Mg3La3Pt2Pd (space group P-62m), (10-10) surface, 13.2 Å film
functional: HSEsol
work function: 2.73 eV

Ir4Zn5 (space group I4/mmm), (110) surface, 16.9 Å film
functional: hybrid DFT (HSE06)
work function: 5.08 eV

VPd₃Cu₂, film, in (101) orientation,, ~13 Å slab cut parallel to {301} of the tetragonal parent structure, with Au occupying the outermost Cu sites
functional: mBEEF
work function: 4.79 eV

IrGa₂ (space group P6̄2m), (101̄0) surface, 12.3 Å thick layer
functional: HISS
work function: 4.85 eV

MgZr₂Pt (space group P4mm), (110) surface, 11.7 Å thick layer
functional: hybrid DFT (HSE06)
work function: 3.88 eV

LaRhAgGa₂ (space group P4/nmm), (100) surface, 4.3 Å thick layer
functional: DFT (PBEsol)
work function: 3.82 eV

Ti4IrAu (space group P4/mmm), (110) surface, 6.4 Å film
functional: r²SCAN+SOC
work function: 4.03 eV

Nb₂Rh₅Pt₅ (space group C2/m), (100) surface, 15.6 Å thick layer
functional: HISS
work function: 4.57 eV

MgIrGe (space group P4/nmm), (100) surface, 12.2 Å film
functional: r²SCAN+rVV10
work function: 4.39 eV

CaPt₂GaSi (space group P4/nmm), (100) surface, 6.2 Å thick layer
functional: DFT (PBEsol)
work function: 4.01 eV

Zn3In (space group Cmcm), (110) surface, 9.7 Å film
functional: HSE12
remark: doubtful
work function: 3.93 eV

HfVO₄, film, in (001) orientation,, ~10 Å slab cut parallel to the {110} planes of the tetragonal parent structure
functional: DFT (LDA)
work function: 7.24 eV

ordered W₀.₇₅Mo₀.₂₅ (space group I4/mmm), (100) surface, 8.9 Å thick layer
functional: hybrid DFT (HSE06)
work function: 4.87 eV

UBN (space group Cmcm), (100) surface, 5.3 Å thick layer
functional: optPBE-vdW
work function: 3.61 eV

SrAg₂GaS₄ (space group I4̄2m), (100) surface, 10.1 Å thick layer
functional: hybrid DFT (HSE06)
work function: 6.42 eV

BaCuZn2 (space group R3m), (11-20) surface, 6.5 Å film
functional: DFT (r2SCAN)
work function: 2.15 eV